DFT results

Crystal, Symmetry, Case, Method, Remark, Result
Bi2Si2O7 (110) surface, C2/m, 11.1 Å thin film, r²SCAN, -, γ_surf 0.63 J/m²
WSe2, -, "Sc on the W site in a sheet, 14.3% Sc substitution", PBEsol, "doubtful: the moment doesn't fit the electron count, so bands are partly filled on this k-mesh", total spin magnetic moment of the cell 0.555 Bohr magnetons; largest on-site spin moment 0.052 Bohr magnetons